Computed values

- MnAu2(1 1 2) surface (space group #139): r2SCAN surface formation energy 1.22 J m⁻²
- TaMo4(1 0 3) surface (space group #139): r2SCAN surface formation energy 3.38 J m⁻²
- InGa2Te3(4 0 -1) surface (space group #12): r2SCAN+rVV10 surface formation energy 0.24 J m⁻²
- SiS(0 1 0) surface (space group #63): r2SCAN surface formation energy 0.03 J m⁻²
- Cd3ZnSe4(1 0 0) surface (space group #215): r2SCAN+rVV10 surface formation energy 0.61 J m⁻²
- Na5AsS4Br2(1 2 0) surface (space group #38): r2SCAN+rVV10 (remark: perhaps lowered by a distortion) surface formation energy 0.39 J m⁻²
- CuNi3O6(-1 2 1) surface (space group #2): r2SCAN surface formation energy 0.98 J m⁻²
- Sc4HfN5(0 0 1) surface (space group #139): r2SCAN surface formation energy 1.48 J m⁻²
- Ba3Sr3Sb2N2(11-20) surface (space group #194): r2SCAN+rVV10 surface formation energy 0.72 J m⁻²
- Mg13Ir3(01-12) surface (space group #167): r2SCAN (remark: perhaps lowered by a distortion) surface formation energy 0.95 J m⁻²
- Tm2MgGe2(2 2 1) surface (space group #127): r2SCAN surface formation energy 1.37 J m⁻²
- ScRhSi2(2 1 1) surface (space group #62): r2SCAN surface formation energy 1.63 J m⁻²
- CdInSbTe(1 1 0) surface (space group #29): r2SCAN+rVV10 surface formation energy 0.42 J m⁻²
- MnTiO3(10-14) surface (space group #161): r2SCAN+U surface formation energy 1.28 J m⁻²
- 3R-CuRhO2(11-20) surface: r2SCAN+U surface formation energy 1.60 J m⁻²
- NbVO5(1 1 0) surface (space group #9): r2SCAN surface formation energy 0.72 J m⁻²
- ScZr4N (space group C2/c), (100) surface: r2SCAN surface formation energy 1.62 J m⁻²
- HfZr3N2(1 0 2) surface (space group #38): r2SCAN surface formation energy 2.11 J m⁻²
- Sc3CoSi2(1 0 2) surface (space group #62): r2SCAN surface formation energy 1.46 J m⁻²
- LaBi3Te6 (space group P21/m), (10-2) surface: r2SCAN+rVV10 (remark: perhaps lowered by a distortion) surface formation energy 0.38 J m⁻²
- Mn3Al2B2 (space group Cmmm), (170) surface: r2SCAN surface formation energy 2.23 J m⁻²
- Y2SiP(0 1 0) surface (space group #63): r2SCAN surface formation energy 1.00 J m⁻²
- NaC10NF14(0 1 -1) surface (space group #2): r2SCAN surface formation energy 0.03 J m⁻²
- TiW2Si6(0 0 1) surface (space group #21): r2SCAN surface formation energy 2.12 J m⁻²